Computed values

GGA-PBEsol predicts that NiIn5 [I4/mcm] (-1.5% biaxial strain in the (001) plane) has a density of states within about 0.4 eV of the Fermi energy of 0.360 states/eV per atom, an E_strain of 2.399 meV per atom and a mean biaxial stress (tension positive) of -1.429 GPa.
LDA gives Mg3Y4Co2 [P2/m] a density of states within about 0.2 eV of the Fermi energy of 0.905 states/eV per atom.
GGA-PBEsol gives Au7Zr [Fm-3m] a cell volume per atom of 17.6 Å^3/atom.
r²SCAN+D3(BJ) predicts that WTiSSe3 [C2/m] (at 1 GPa) has a lattice parameter a of 25.77 Å, a cell parameter along the b axis of 3.306 Å, a cell parameter along the c axis of 5.815 Å, a D_calc of 6.876 g cm⁻³, an average distance from each atom to its closest neighbor of 2.480 Å and a d_min(S–first shell) of 2.412 Å.
optB88-vdW predicts that CaIrS6Sr2 [P2_1/c] has a cell volume per atom of 22.9 Å^3/atom.
GGA-PBEsol predicts that C3S2Ti6 [C2/m] (+1% biaxial strain parallel to (100)) has a cell volume per atom of 13.0 Å^3/atom.
HSE06+D3(BJ) predicts that SnPt4S10 [C2/m] (at 4.5 GPa) has a calculated smallest valence-to-conduction band gap at the same k-point of 1.220 eV.
r²SCAN gives CuFePd2 [I4/mmm] (parallel magnetic moments) a cell volume per atom of 13.5 Å^3/atom.
HSE06 gives Co3Se6V [R-3] a total magnetic moment per atom of 0.20 μB/atom.
r²SCAN gives CrPt5 [P4/mmm] a total magnetic moment per atom of 0.37 μB/atom.
r²SCAN gives CoPt3 [P4/nmm] (remark: doubtful) a formation energy per atom of -0.04 eV/atom.
GGA-PBEsol predicts that InAl4NSb4 [I-4] (at 1 GPa) has an elastic Debye temperature θ_D of 291.1 K.
vdW-DF-cx predicts that C46H54Si2 [P-1] (remark: doubtful) has an electron band mass of 4.86 m0.
Experiment gives unstrained CdTeMoO6 (tetragonal, P-421m) a = 5.284 Å and a density of 5.59 g/cm³ (directly measured density). r²SCAN+rVV10 predicts that CdTeMoO6 [P-421m] (+2% uniaxial strain along [110]) has a lattice parameter a of 5.296 Å, a cell parameter along the c axis of 8.953 Å, a D_calc of 5.715 g cm⁻³, an average distance from each atom to its closest neighbor of 1.862 Å, a d_min(Mo–first shell) of 1.713 Å and a largest Mo–ligand distance in the first coordination shell of 1.876 Å.
PET-OMAD-S (machine-learned potential) predicts that Cd3Mg2Te5 [R3m] (+0.8% biaxial strain in the (0001) plane) has an E_strain of 0.866 meV per atom and a mean biaxial stress (tension positive) of 0.509 GPa.
MACE-MPA-0 (machine-learned potential) gives IrCo5 [P-62m] (+1.2% shear strain between [1-100] and [0001]) an E_strain of 0.439 meV per atom and a τ_shear of 1.013 GPa.